Computed values

cubic Cs2NaAlF6 (Fm-3m) | r2SCAN0 | ΔH_f -3.5 eV/atom
tetragonal Rb2ScAlF8 (I4/mmm) | r2SCAN+rVV10 | volume 16 Å3/atom
tetragonal K2BeC4 (I-42d) | r2SCAN | crystallographic density D_x 1.81 g cm⁻³ | energy above the lowest-energy combination of other phases 229 meV atom⁻¹ | cohesive energy 5.00 eV/atom
orthorhombic Ta5B6 (Cmmm) | r2SCAN | crystallographic density D_x 13.76 g cm⁻³ | energy above the lowest-energy combination of other phases -1 meV atom⁻¹ | cohesive energy 7.84 eV/atom | DOS(E_F) 0.23 per eV per atom